Simulation summary

At the r²SCAN level, TiVCSi [Pmm2, No. 25] shows a lattice constant a of 2.894 Å, a lattice constant b of 5.540 Å and a lattice constant c of 6.307 Å.

At the r²SCAN+SOC level, ZnInAsSe [R3m, No. 160] (remark: doubtful: it includes the strain energy of another functional's geometry) shows a formation energy of -0.57 eV/atom.

At the SCAN+rVV10 level, the MgHgS2 (010) surface [Cm, No. 8] (4.1 Å thick) shows an ionization potential of 6.36 eV.

At the r²SCAN+rVV10 level, the Sn3TeSe3 (100) surface [P2_1/m, No. 11] (8.8 Å thick) shows a work function of 5.06 eV.